Calculated properties

Si(100)-(2×1) with one OH and one H on each dimer (OH all on the same side of the row) and adsorbed CF2, adsorbed without dissociation, 0.85/nm² by r2SCAN+rVV10 (remark: at best metastable, as a reacted form is lower in r2SCAN+rVV10) → deformation energy of the surface 0.05 eV, deformation energy of the adsorbate 0.01 eV, interaction energy of the deformed adsorbate and surface -0.51 eV, nonlocal dispersion term of the adsorption energy -0.12 eV, zero-point energy change on adsorption 0.05 eV, highest harmonic wavenumber of the adsorbate 1247 cm-1
CoCp(CO)2 adsorbed on fluorinated β-Ga2O3(010), with 2.9 terminal F and 8.7 bridging F per nm², adsorbed without dissociation, 0.73/nm² by r2SCAN+rVV10 (remark: the surface is metastable, as it has a lower form; a bond of the surface opens) → deformation energy of the surface 1.98 eV, deformation energy of the adsorbate 0.49 eV, interaction energy of the deformed adsorbate and surface -4.33 eV, nonlocal dispersion term of the adsorption energy -0.63 eV
iPrOH adsorbed on α-quartz SiO2(0001) with 9.7 geminal silanols per nm², adsorbed without dissociation, 0.70/nm² by r2SCAN+rVV10 → deformation energy of the surface 0.31 eV, deformation energy of the adsorbate 0.02 eV, interaction energy of the deformed adsorbate and surface -1.08 eV, nonlocal dispersion term of the adsorption energy -0.21 eV
CoCp(CO)2 adsorbed on fluorinated monoclinic HfO2(001), with 7.6 bridging F per nm², adsorbed without dissociation, 0.95/nm² by r2SCAN+rVV10 (remark: one of several forms of this termination; the surface is metastable, as it has a lower form) → deformation energy of the surface 0.21 eV, deformation energy of the adsorbate 0.06 eV, interaction energy of the deformed adsorbate and surface -1.35 eV, nonlocal dispersion term of the adsorption energy -0.51 eV
(2,4-dimethylpentadienyl)(ethylcyclopentadienyl)ruthenium adsorbed on TiN(111), with a full layer of O in the places of the next N, adsorbed without dissociation, 1.08/nm² by r2SCAN+rVV10 (remark: an idealized termination; a bond of the surface opens) → deformation energy of the surface 1.66 eV, deformation energy of the adsorbate 0.25 eV, interaction energy of the deformed adsorbate and surface -3.32 eV, nonlocal dispersion term of the adsorption energy -0.74 eV
Hf(NEtMe)4 adsorbed on Ge(100)-(2×1), with one H on each dimer atom, adsorbed without dissociation, 0.39/nm² by r2SCAN+rVV10 → deformation energy of the surface 0.01 eV, deformation energy of the adsorbate 0.05 eV, interaction energy of the deformed adsorbate and surface -0.82 eV, nonlocal dispersion term of the adsorption energy -0.63 eV
Si(OEt)4 adsorbed on bare InP(110), adsorbed without dissociation, 0.68/nm² by r2SCAN+rVV10 → deformation energy of the surface 0.18 eV, deformation energy of the adsorbate 0.30 eV, interaction energy of the deformed adsorbate and surface -1.95 eV, nonlocal dispersion term of the adsorption energy -0.66 eV
RuCpEt(CO)2 adsorbed on amorphous Si3N4 with 4.3 NH2 and 4.3 NH per nm², coverage 0.86 per nm², intact by r2SCAN+rVV10 (remark: one small patch, and a learned potential made the glass; the surface is metastable, as it has a lower form; at best metastable, as a reacted form is lower in r2SCAN+rVV10) → deformation energy of the surface 0.02 eV, deformation energy of the adsorbate 0.03 eV, interaction energy of the deformed adsorbate and surface -0.86 eV, nonlocal dispersion term of the adsorption energy -0.50 eV
HfCl4 on fluorinated α-Al2O3(1-102) with a terminal F coverage of 8.2 nm⁻² and a bridging F coverage of 8.2 nm⁻², adsorbed without dissociation, 0.82/nm² by r2SCAN+rVV10 (remark: partly dissociated, with a bond stretched by over 18%; the surface is metastable, as it has a lower form; at best metastable, as a reacted form is lower in r2SCAN+rVV10; a bond of the surface opens) → deformation energy of the surface 1.99 eV, deformation energy of the adsorbate 2.50 eV, interaction energy of the deformed adsorbate and surface -6.34 eV, nonlocal dispersion term of the adsorption energy -0.43 eV, zero-point energy change on adsorption 0.03 eV, highest harmonic wavenumber of the adsorbate 486 cm-1
C2H4 on chlorinated r-TiO2(110) with terminal and bridging Cl densities of 2.6 and 2.6 nm⁻², adsorbed without dissociation, 0.87/nm² by r2SCAN+rVV10 → deformation energy of the surface 0.11 eV, deformation energy of the adsorbate 0.01 eV, interaction energy of the deformed adsorbate and surface -0.66 eV, nonlocal dispersion term of the adsorption energy -0.28 eV, zero-point energy change on adsorption 0.05 eV, highest harmonic wavenumber of the adsorbate 3228 cm-1
bis(bis(trimethylsilyl)amido)tin adsorbed on bare Cu(111), adsorbed without dissociation, 0.67/nm² by r2SCAN+rVV10 → deformation energy of the surface 0.02 eV, deformation energy of the adsorbate 0.57 eV, interaction energy of the deformed adsorbate and surface -2.98 eV, nonlocal dispersion term of the adsorption energy -1.38 eV
HfCl4 on the fluorinated (111) surface of bixbyite Y2O3 carrying 3.1 bridging F atoms per nm², adsorbed without dissociation, 0.52/nm² by r2SCAN+rVV10 (remark: partly dissociated, with a bond stretched by over 18%) → deformation energy of the surface 2.71 eV, deformation energy of the adsorbate 3.87 eV, interaction energy of the deformed adsorbate and surface -9.79 eV, nonlocal dispersion term of the adsorption energy -0.58 eV, zero-point energy change on adsorption 0.02 eV, highest harmonic wavenumber of the adsorbate 333 cm-1
atomic H adsorbed on W(110), with half a layer of O in threefold hollows (2×1), coverage 0.88 per nm² by r2SCAN+rVV10 → deformation energy of the surface 0.04 eV, interaction energy of the deformed adsorbate and surface -2.92 eV, nonlocal dispersion term of the adsorption energy -0.05 eV, zero-point energy change on adsorption 0.17 eV, highest harmonic wavenumber of the adsorbate 1400 cm-1
atomic F adsorbed on GaN(0001), with H on three in four of the top Ga atoms, coverage of 0.95 nm⁻² by r2SCAN+rVV10 (remark: a self-trapped state could be lower; the gap nearly closes, so it's sensitive to the cell and method; the slab has an unscreened polarization field; at best metastable, as a reacted form is lower in r2SCAN+rVV10) → deformation energy of the surface 0.59 eV, interaction energy of the deformed adsorbate and surface -3.62 eV, nonlocal dispersion term of the adsorption energy -0.07 eV, zero-point energy change on adsorption 0.05 eV, highest harmonic wavenumber of the adsorbate 650 cm-1
ZrCl4 adsorbed on fluorinated bixbyite In2O3(111), with 3.4 bridging F per nm², coverage 0.56 per nm², intact by r2SCAN+rVV10 (remark: a bond of the surface opens) → deformation energy of the surface 2.70 eV, deformation energy of the adsorbate 1.93 eV, interaction energy of the deformed adsorbate and surface -7.34 eV, nonlocal dispersion term of the adsorption energy -0.58 eV, zero-point energy change on adsorption 0.03 eV, highest harmonic wavenumber of the adsorbate 512 cm-1
adsorbed BCl3 on a hydroxylated wurtzite ZnO(10-10) slab with 3.0 terminal OH, 3.0 bridging OH and 3.0 H2O per square nanometre, adsorbed without dissociation, 0.75/nm² by r2SCAN+rVV10 (remark: at best metastable, as a reacted form is lower in r2SCAN+rVV10; a bond of the surface opens) → deformation energy of the surface 1.47 eV, deformation energy of the adsorbate 1.81 eV, interaction energy of the deformed adsorbate and surface -5.20 eV, nonlocal dispersion term of the adsorption energy -0.35 eV, zero-point energy change on adsorption 0.03 eV, highest harmonic wavenumber of the adsorbate 1079 cm-1